Formula	Symmetry	Case	Method	Result	expt.
Tl3PbInTe3	Fmm2, No. 42	-	r²SCAN+rVV10	density 8.55 g/cm³; energy above competing phases 16 meV/atom; cohesive energy 2.91 eV/atom	-
BiNiF6	R-3	-	r²SCAN+U	density 5.53 g/cm³; states at Fermi level 0.179 per eV per atom	-
ε-Fe2N-type ditungsten carbide	-	-	DFT (r2SCAN)	density 16.86 g/cm³; energy above competing phases 127 meV/atom; cohesive energy 7.84 eV/atom; states at Fermi level 0.54 per eV per atom	W2C (hexagonal): density = 17.15 g/cm³ (X-ray), cohesive energy = 8.44 eV per atom (atomization energy from thermochemical data at 298 K)
Ba2TlIn	Fm-3m, No. 225	-	DFT (r2SCAN)	density 6.35 g/cm³; energy above competing phases 39 meV/atom; cohesive energy 2.66 eV/atom; states at Fermi level 0.74 per eV per atom	-
Cs2MnCl6	Fm-3m, No. 225	-	r²SCAN+U+rVV10	density 3.44 g/cm³; energy above competing phases -50 meV/atom	-
LiCuFe2Se4	I-4, No. 82	-	r²SCAN+rVV10	density 4.80 g/cm³; energy above competing phases 14 meV/atom; cohesive energy 3.85 eV/atom	-
NaCu4Se4	P63/mmc	-	DFT (r2SCAN)	density 5.64 g/cm³; cohesive energy 3.36 eV/atom; states at Fermi level 0.27 per eV per atom	-
Cs2Ag2F13	P-1	-	DFT (r2SCAN)	density 4.04 g/cm³; energy above competing phases -16 meV/atom; cohesive energy 2.49 eV/atom	-
Be3CrO5H	P-3m1, No. 164	-	r²SCAN+rVV10	density 3.60 g/cm³	-
AuO(IO3)	P21/m, No. 11	no spin	DFT-PBE	density 6.30 g/cm³; cohesive energy 2.98 eV/atom	-
Ti2ReFe	Fm-3m, No. 225	-	DFT (r2SCAN)	density 9.90 g/cm³; cohesive energy 5.70 eV/atom; states at Fermi level 0.528 per eV per atom	-
Cs3YF6	I4/mmm	-	DFT (r2SCAN)	density 3.95 g/cm³; energy above competing phases 82 meV/atom; cohesive energy 4.64 eV/atom	-
Cs2KAlAs2	Immm, No. 71	-	r²SCAN+rVV10	density 3.37 g/cm³; energy above competing phases 98 meV/atom; cohesive energy 2.67 eV/atom	-
Ac2NiFeO6	R-3, No. 148	-	r²SCAN+U	density 8.97 g/cm³; energy above competing phases 5 meV/atom; states at Fermi level 0.11 per eV per atom	-
AgBaSmSe3	Cmcm, No. 63	-	DFT-PBE	density 6.21 g/cm³; energy above competing phases -37 meV/atom	-
sodium borohydride	F-43m, No. 216	-	DFT-PBE	density 0.99 g/cm³; energy above competing phases 17 meV/atom; cohesive energy 3.04 eV/atom	NaBH4 (cubic, Fm-3m): density = 1.074 g/cm³ (293 K)